DFT results

Crystal  Space group  System  Functional  Remark  Result
amorphous indium gallium oxide with an atomic In:Ga ratio of 1:5  -  Ga atom (bonded to 4 O; 2.63 Å from the defect) at interstitial H (charge +1; as a hydroxyl; nearest metals Ga at 2.4 Å, Ga at 2.6 Å, Ga at 2.7 Å, In at 2.8 Å and In at 2.9 Å)  r²SCAN  such values missed their lab check; a learned potential made the glass  ⁷¹Ga NMR quadrupolar coupling parameter C_Q 12.3 MHz; quadrupolar asymmetry 0.86
monoclinic HfO2  P21/c  substitutional Sc impurity at the Hf site next to a substitutional S impurity at the O site, charge +3, on the O site with 3 Hf at 2.04 to 2.14 Å, atom: Sc with 6 O at 2.02 to 2.39 Å and 1 S at 2.48 Å, part of the defect  HSE06 ΔSCF on r2SCAN geometries  such values missed their lab check, which had only other elements  Sc 2p XPS chemical shift vs. Sc on the Hf site (q = -1) 0.57 eV